Computed values

Nb$_2$Ta$_6$Sc (space group Immm); DFT (r2SCAN); near-Fermi-level density of states (DOS, window half-width ≈ 0.4 eV) 1.319 states/eV per atom; energy of mixing ΔE$_{mix}$ (reference states: ScNb$_8$ and ScTa$_8$, both in space group I4/mmm) 7.217 meV atom⁻¹
La2Pd4InAl (space group P-3m1), Sn substituting for In, 1 in 4; DFT (r2SCAN); near-Fermi-level density of states (DOS, window half-width ≈ 0.4 eV) 0.532 states/eV per atom
AlNiFeTi (space group F$\bar{4}$3m); r2SCAN+rVV10; near-Fermi-level density of states (DOS, window half-width ≈ 0.4 eV) 0.431 states/eV per atom; spin polarization near the Fermi level 57.05 %; max. atomic spin moment m$_s$ 1.149 μB
InZn$_4$Ag (space group F$\bar{4}$3m), zinc-site gallium, substitution level 1/16; HSEsol (remark: doubtful); near-Fermi-level density of states (DOS, window half-width ≈ 0.4 eV) 0.260 states/eV per atom
NbRu2Al (space group Fm-3m), Au substituting for Al, 1 in 8; r2SCAN+rVV10; near-Fermi-level density of states (DOS, window half-width ≈ 0.4 eV) 0.350 states/eV per atom
Ir$_2$FeCr (space group Pmm2), chromium-site tungsten, substitution level 1/8; DFT (LDA) (remark: doubtful); near-Fermi-level density of states (DOS, window half-width ≈ 0.4 eV) 1.027 states/eV per atom; spin polarization near the Fermi level -3.74 %; net magnetic moment of the simulation cell (spin only) 7.797 μB; max. atomic spin moment m$_s$ 2.052 μB
LaNiCu2 (space group R3m); DFT (PBEsol); near-Fermi-level density of states (DOS, window half-width ≈ 0.4 eV) 0.590 states/eV per atom
Rh$_7$Cr (space group Fm$\bar{3}$m), neutral chromium vacancy, 32 atoms/cell; HSEsol; near-Fermi-level density of states (DOS, window half-width ≈ 0.4 eV) 0.781 states/eV per atom; spin polarization near the Fermi level 13.09 %; max. atomic spin moment m$_s$ 3.238 μB